Computed values

## InGa₅N₆ (P1), neutral V(Ga) defect (site 4 of 5), 24-atom host supercell
r2SCAN results
remark: doubtful: two programs disagree under PBEsol
net spin moment of the cell: 3 μB